At the r²SCAN level, LaY$_{2}$ScNi$_{4}$ [#25] shows a ΔH$_{f}$ of -0.34 eV/atom.
According to r²SCAN, CsCo$_{20}$Ge$_{6}$ [#164] has a maximum local moment m$_{max}$ of 1.91 μ_B, a net magnetization of 1.10 T, an absolute spin polarisation at the Fermi level of 44 % and an E(lowest non-FM order) − E(FM) of 47 meV per magnetic atom.
At the r²SCAN level, Mg$_{2}$Pt$_{6}$B [#225] shows a shear elastic modulus of 64 GPa and a Young's modulus (Y) of 173 GPa.
According to DD-r²SCANH with spin-orbit coupling, ordered Mg$_{0.75}$Zn$_{0.25}$Te [#215] has a calculated band gap E$_{g}$ of 3.08 eV.